At the vdW-DF3-opt1 level, Li₂TeCl₆ (space group P3̄1m) (ordered, space group P3̄1m, 33% unlike pairs) shows a calculated E_gap of 0.00 eV.
At the RS-DDH level, ZrGe2O6 (space group P-31m) shows a calculated E_gap of 5.77 eV.
At the HISS level, LaNiO2 (space group P4/mmm) (+2.4% uniaxial strain along [001]) shows a calculated E_gap of 0.00 eV.
According to HSE06, BaTiTe3 (space group P3m1) (remark: doubtful) has a calculated E_gap of 0.71 eV.